Simulation summary

PBE run on zinc blende ZnSe [No. 216], neutral Li interstitial, supercell size: 32 atoms finished: maximum atomic displacement in the host lattice = 0.073 Å
PBE run on Nb4C3N2 [No. 12] finished: calculated density = 6.340 g/cc, average nearest-neighbor distance = 2.075 Å, lattice constant a = 10.41 Å, unit-cell edge length b = 4.118 Å, lattice constant c = 7.146 Å, β (conventional cell) = 131.8 degrees
MS2 run on β-PbLi [No. 221], neutral Pb vacancy, supercell size: 32 atoms finished: density of states within about 0.4 eV of the Fermi energy = 0.352 states/eV per atom
PBEsol run on CuCo6 [No. 166] finished: calculated energy gap = 0.00 eV
PBEsol run on MoTaGe2Si2(100) surface [No. 12], 4.1 Å thin film finished: density of states within about 0.2 eV of the Fermi energy = 0.815 states/eV per atom
r2SCAN run on MnP-type WP(001) surface [No. 62], 9.3 Å thin film finished: γ_surf = 2.30 J/m2
PBE+D3(BJ) run on BiSbS3 [No. 62], sheet, thickness 1 layer finished: E_vac − E_CBM = 4.34 eV
mBJ run on half-Heusler LiMgBi [F-43m] finished: calculated largest gap near EF = 1.189 eV, calculated energy gap between occupied and unoccupied states = 1.189 eV; vs expt.: band gap 0.4 eV (antifluorite type)